Calculated properties

Formula & Symmetry & System & Method & Remark & Theoretical minimum vertical band gap [eV] & expt. \\
\hline
GeSn2N4 & R3m, #160 & - & HSE06@PBE & - & 1.359 & - \\
SnGe4Te5 & Cm, #8 & - & GLLB-SC & - & 0.820 & - \\
Cd4HgSe5 & I-4m2, #119 & +3% (100) biaxial strain, out-of-plane dimension fixed & r2SCAN+rVV10 & - & 0.384 & - \\
Hf2Zr2S3Se5 & P3m1, #156 & - & DFT-LDA & doubtful: the gap is so narrow that the bands may be crossed or inverted & 0.960 & - \\
InGa5Te5Se & - & 2D sheet & HSE06@PBE & - & 1.917 & - \\
Ba2AlTaO6 & P4/mmm & +1% biaxial strain in the (100) plane & DFT (PBEsol) & - & 1.364 & - \\
In3GaSe4 & I422, #97 & under 0.5 GPa & TASK & - & 0.654 & - \\
orthorhombic barium metatitanate & - & - & HSE06 hybrid DFT & - & 3.990 & BaTiO3 (tetragonal, P4mm): smallest direct gap = 3.13 eV (single crystal, 298 K, from k^2 extrapolation, optical absorption edge) \\
WO3 & P4/nmm & +2.25% uniaxial strain along [001] & GW (G₀W₀@PBE) & - & 1.175 & unstrained WO3 (P21/c): smallest direct gap = 3.5 eV (direct optical gap, photoelectrochemical) \\
diindium trisulfide (In2S3) & R-3m, #166 & biaxially strained by +0.75% in the (0001) plane & PBE+D3(BJ) & - & 0.986 & unstrained In2S3 (β, I41/amd): smallest direct gap = 2.0 eV (300 K, optical) \\
LaMnAsO & P4/nmm, #129 & under 4 GPa & DFT (PBEsol) & - & 0.231 & LaMnAsO (P4/nmm) at ambient pressure: band gap = 1.0 eV (approximate) \\
MoSSe & P-6m2, #187 & under uniaxial strain of -2.4% in the [1-100] direction & LDA+SOC & - & 0.911 & - \\
indium sesquitelluride (In2Te3) & P61, #169 & - & PBEsol+D3(BJ) & - & 0.750 & In2Te3 (F-43m): smallest direct gap = 1.14 eV (298 K) \\
CsAuSe & Cmcm, #63 & under uniaxial strain of +1.2% in the [100] direction & HSE06@PBE & - & 2.735 & - \\
α-Ga2O3 & R-3c & +1% uniaxial strain along [0001] & GLLB-SC & - & 5.019 & unstrained Ga2O3 (α (corundum), R-3c): smallest direct gap = 5.3 eV \\
Ag3PSe3 & R3c, #161 & - & AM05 & - & 1.291 & - \\